Computed values

WGeO4 in Pnna, +0.5% biaxial strain in the (010) plane by PBE -> electron effective mass 2.07 m_e